Computed values

Formula & Space group & System & Theory & Remark & Result \\
\hline
AlGeTe & R-3m, No. 166 & - & r²SCAN with spin–orbit coupling & The undoped crystal's own electrons and holes change the coefficient by 10 μV/K or more up to 10¹⁸ per cm³ at 900 K, and the second set's often at heavier doping and lower temperature too. Those values hang on the gap, and on giving electrons and holes the same relaxation time. r2SCAN usually makes a gap too narrow. HSE06 gives these bands a gap of 1.20 eV & undoped carriers of each sign (600 K) 3.2e+15 per cm³; undoped carriers of each sign (900 K) 1.3e+17 per cm³ \\
thortveitite-type erbium disilicate & - & - & r2SCAN & - & highest polar longitudinal frequency 1159 cm-1 \\
KErO2 & R-3m, No. 166 & free holes & r²SCAN with spin–orbit coupling & - & Seebeck coefficient at 900 K (doping 1e+18 per cm³) 885 μV/K; Seebeck coefficient at 900 K (doping 1e+19 per cm³) 687 μV/K; Seebeck coefficient at 900 K (doping 1e+20 per cm³) 489 μV/K; Seebeck coefficient at 900 K (doping 1e+21 per cm³) 296 μV/K \\
Nd2O2(O2) & C2/m, No. 12 & temp. 300 K & r2SCAN & - & frequency below which heat is carried (50%) 71 cm-1; frequency below which heat is carried (90%) 164 cm-1 \\
CuCoSnS4 & Imma, No. 74 & - & r2SCAN & - & highest phonon frequency 401 cm-1; mean phonon frequency 234 cm-1; Debye temperature of the mean phonon frequency 448 K; widest phonon gap 0 cm-1; zero point energy 43.5 meV/atom; isochoric specific heat at 298 K 0.420 J/(g K) \\
ordered Rb0.375K0.625H & R-3m, No. 166 & - & r2SCAN & - & highest phonon frequency 780 cm-1; highest longitudinal phonon frequency at gamma 780 cm-1; mean phonon frequency 334 cm-1; Debye temperature of the mean phonon frequency 641 K; widest phonon gap 298 cm-1; zero point energy 62.1 meV/atom \\
NaTa3N5 & Cmcm, No. 63 & free holes & r²SCAN with spin–orbit coupling & The undoped crystal's own electrons and holes change the coefficient by 10 μV/K or more up to 10²¹ per cm³ at 300 K, up to 10²¹ at 600 K and up to 10²¹ at 900 K, and the second set's often at heavier doping and lower temperature too. Those values hang on the overlap, and on giving electrons and holes the same relaxation time. r2SCAN can close a real gap. HSE06 gives these bands no gap & Seebeck coefficient at 900 K (doping 1e+18 per cm³) 9 μV/K; Seebeck coefficient at 900 K (doping 1e+19 per cm³) 9 μV/K; Seebeck coefficient at 900 K (doping 1e+20 per cm³) 8 μV/K; Seebeck coefficient at 900 K (doping 1e+21 per cm³) 1 μV/K \\
silicon ditelluride (SiTe2) & P21/c, No. 14 & free holes & HSE06 with spin–orbit coupling & - & Seebeck coefficient at 300 K (doping 1e+18 per cm³) 396 μV/K; Seebeck coefficient at 300 K (doping 1e+19 per cm³) 210 μV/K; Seebeck coefficient at 300 K (doping 1e+20 per cm³) 88 μV/K; Seebeck coefficient at 300 K (doping 1e+21 per cm³) 54 μV/K \\
Cu2Al2Te3Se & C2, No. 5 & - & r²SCAN+rVV10 and r²SCAN & signs depend on the cell's orientation & piezoelectric strain coefficient (d14) -0.5 pC/N; piezoelectric strain coefficient (d16) 0.4 pC/N; piezoelectric strain coefficient (d21) -0.1 pC/N; piezoelectric strain coefficient (d22) 0.2 pC/N; piezoelectric strain coefficient (d23) 0.0 pC/N; piezoelectric strain coefficient (d25) -0.7 pC/N \\
palladium(II) selenide (PdSe) & P42/m, No. 84 & - & r2SCAN & may be too low, without LO-TO splitting & highest phonon frequency 260 cm-1 \\
TiGeTe6 & C2/m, No. 12 & temp. 300 K & r²SCAN+rVV10 & - & cubic forces at classical thermal displacements percent of harmonic 19; four phonon percent of heat carrying phonons scattering 14; tunnelling percent of conductivity 5 \\
copper titanate (CuTiO3) & P-1, No. 2 & temp. 600 K & r2SCAN & - & frequency below which heat is carried (50%) 70 cm-1; frequency below which heat is carried (90%) 261 cm-1 \\
SrAu3Ge & P4/nmm, No. 129 & - & r2SCAN & - & resistivity at 300 K (a) 67 μΩ cm; resistivity at 300 K (c) 47 μΩ cm \\
BiOS & I4/mmm, No. 139 & conduction electrons & HSE06 with spin–orbit coupling & - & Seebeck coefficient at 600 K (doping 1e+18 per cm³) -478 μV/K; Seebeck coefficient at 600 K (doping 1e+19 per cm³) -283 μV/K; Seebeck coefficient at 600 K (doping 1e+20 per cm³) -108 μV/K \\
HfZnPN & R-3m & electrons & HSE06 with spin–orbit coupling & - & Seebeck coefficient at 900 K (doping 1e+18 per cm³) -153 μV/K; Seebeck coefficient at 900 K (doping 1e+19 per cm³) -466 μV/K; Seebeck coefficient at 900 K (doping 1e+20 per cm³) -288 μV/K; Seebeck coefficient at 900 K (doping 1e+21 per cm³) -102 μV/K \\
NbAu2 & P6/mmm, No. 191 & temp. 300 K & r2SCAN & These force constants put the top of the spectrum at 198 cm⁻¹, where frozen waves give 189, so the fit is doubtful & median free path (heat carriers) 21 nm; median speed (heat carriers) 2.5 km/s; median lifetime (heat carriers) 7.7 ps \\